r2SCAN+D3(BJ) predicts that substitutional Br on the Se site (site 2 of 4) in tungsten hafnium selenide (WHf3Se8) (Pmm2, no. 25) (site fraction 1/16) has an energy of substitution of -0.57 eV.
WC predicts that substitutional B on the Si site (site 2 of 2) in alpha-trisilicon tetranitride (site fraction 1/12) (remark: doubtful: it includes the strain energy of another functional's geometry) has an energy of substitution of 2.27 eV.
SevenNet-l3i5 (machine-learned potential) predicts that substitutional N on the S site (3-fold site) in Sr2MgB2S6 (C2/m, no. 12) (site fraction 1/18) has an energy of substitution of 1.18 eV.
SevenNet-l3i5 (machine-learned potential) predicts that substitutional Se on the N site (site 5 of 5) in hafnium zirconium nitride (HfZr3N4) (P-1, no. 2) (site fraction 1/16) has an energy of substitution of 3.37 eV.